Task: estimate the DFT-PBEsol result for Mg3HgS4 in Cmmm.
Answer: formation energy per atom -1.1 eV atom⁻¹

Q: What does MS0 give for BaIBr in No. 62?
A: The average volume per atom is 38 Å3/atom.

Q: What does PET-MAD-S 1.6 (machine-learned potential) give for Y3Sc2Ga2N7 in No. 166?
A: The formation energy per atom is -1.5 eV atom⁻¹.

Q: What does DFT (LDA) give for CaTiPt2In in I-4m2?
A: The formation energy per atom is -0.7 eV atom⁻¹.

Q: What does DFT (LDA) give for TiRhAg2 in I4/mmm (at 4.5 GPa)?
A: The average volume per atom is 15 Å3/atom.

In experiments on unstrained Nb2O5 (N, C2/m), the highest zone-centre phonon is 995 cm⁻¹ (298 K).
Task: estimate the DFT-r2SCAN result for R-Nb2O5 in No. 12 (uniaxial [010] strain of +2%) (remark: without LO-TO splitting).
Answer: highest Γ-point phonon frequency 820 cm-1

Q: What does DFT-r2SCAN give for KSnP in R3m?
A: The formation energy per atom is -0.4 eV atom⁻¹.

Q: What does PET-MAD-S 1.6 (machine-learned potential) give for K3Lu3SeS5 in No. 157?
A: The S-wave velocity of the polycrystalline material is 2.444 km/s and the Θ_D (elastic) is 274.4 K.

Task: estimate the DFT-r2SCAN result for TaNS in No. 12.
Answer: effective mass of electrons 1.27 m_0

Q: What does DFT (LDA) give for Y2PtAu in No. 225?
A: The average volume per atom is 21 Å3/atom.

Q: What does MACE-MPA-0 (machine-learned potential) give for Sr2PtAu3 in R-3m (remark: without LO-TO splitting)?
A: The highest Γ-point phonon frequency is 147 cm-1.

Task: estimate the DFT-PBEsol result for Hf2ZrIr6Pt3 in No. 12 (ε_biax = -1.5% in the (001) plane).
Answer: average volume per atom 15 Å3/atom